* the reactant complex of the gas-phase protolysis Al(CH3)2Cl + CH3SH → Al(CH3S)(CH3)2 + HCl, singlet: ωB97X-D3(BJ) entropy difference ΔS vs. free reactants (298 K, 1 bar) -160.6 J/(mol K), net charge of the first reactant fragment from Hirshfeld population analysis -0.30 e
* the product complex of the gas-phase protolysis RuF5 + H2O2 → Ru(OOH)F4 + HF, quartet: ωB97X-D3(BJ) entropy difference ΔS vs. free reactants (298 K, 1 bar) -153.3 J/(mol K), net charge of the first reactant fragment from Hirshfeld population analysis -0.36 e, net spin population on the first reactant fragment 2.06
* product complex of the gas-phase silylation Ni(dmap)2 + Si2H6 → Ni(SiH3)(dmap) + SiH3OCH(CH2N(CH3)2)(CH3), singlet; dmap: 1-dimethylamino-2-propoxide: ωB97X-D3(BJ) (ωB97X-V for some structures) (remark: spin-contaminated) entropy difference ΔS vs. free reactants (298 K, 1 bar) -184.4 J/(mol K)
* reactant complex of the gas-phase ligand exchange Rh(hfac)(CO)2 + AlCl3 → RhCl(CO)2 + Al(hfac)Cl2, singlet; hfac: hexafluoroacetylacetonate: ωB97X-D3(BJ) entropy difference ΔS vs. free reactants (298 K, 1 bar) -170.1 J/(mol K), net charge of the first reactant fragment from Hirshfeld population analysis 0.31 e